WC predicts that MnPt7 in R-3m, #166 (remark: doubtful) has a near-Fermi-level density of states (DOS, window half-width ≈ 0.4 eV) of 1.048 states/eV per atom.

HSEsol gives BaPb6 in Cmcm, #63 a near-Fermi-level density of states (DOS, window half-width ≈ 0.4 eV) of 0.397 states/eV per atom.

vdW-DF3-opt1 predicts that Co4CuSe8 in F-43m (+2.4% uniaxial strain along [001]) has a near-Fermi-level density of states (DOS, window half-width ≈ 0.4 eV) of 0.545 states/eV per atom, an energy difference ΔE with respect to the unstrained lattice of 1.733 meV/atom and a uniaxial stress (+ tensile, − compressive) of 1.474 GPa.

PBEsol+SOC gives Mn3AuN in P-4m2 (remark: doubtful: the average over energy may be far from the value at the Fermi level itself, and can even change the other way) a near-Fermi-level density of states (DOS, window half-width ≈ 0.4 eV) of 0.908 states/eV per atom.

MS-B86bl predicts that Cu6MgGe in Amm2, #38 has a near-Fermi-level density of states (DOS, window half-width ≈ 0.4 eV) of 0.285 states/eV per atom.

r2SCAN meta-GGA predicts that Y2Ir6Al3B in P-6m2, #187 has a near-Fermi-level density of states (DOS, window half-width ≈ 0.4 eV) of 0.455 states/eV per atom.

r2SCAN meta-GGA predicts that Ca3HfRh8 in P3m1, #156 has a near-Fermi-level density of states (DOS, window half-width ≈ 0.4 eV) of 0.755 states/eV per atom.

HSE06 hybrid DFT predicts that CdHgSe2 in P4/mmm, #123 (pressurized to 0.5 GPa) has a near-Fermi-level density of states (DOS, window half-width ≈ 0.4 eV) of 0.274 states/eV per atom.